DFT results

Task: estimate the DFT-r2SCAN result for W2NiIr (#25).
Answer: density of states at the Fermi energy 0.61 per eV per atom

Q: What does DFT-r2SCAN give for Mo3Mn3B4 (#38)?
A: The density of states at the Fermi energy is 0.31 per eV per atom.

Task: estimate the r2SCAN+rVV10 result for Ca3RhBi3 (#12).
Answer: density of states at the Fermi energy 0.53 per eV per atom

Task: estimate the DFT-r2SCAN result for Cu6FeGeS8 (#216).
Answer: density of states at the Fermi energy 0.48 per eV per atom

Q: What does r2SCAN+rVV10 give for Ba3CmSe7 (#44)?
A: The density of states at the Fermi energy is 0.51 per eV per atom.

Task: estimate the DFT-r2SCAN result for CaNi2Ge2 (#139).
Answer: density of states at the Fermi energy 0.58 per eV per atom

Task: estimate the DFT-r2SCAN result for Y5ZrAg4 (#123).
Answer: density of states at the Fermi energy 0.71 per eV per atom

Q: What does DFT-r2SCAN give for SrCa8Ag6 (#148)?
A: The density of states at the Fermi energy is 0.88 per eV per atom.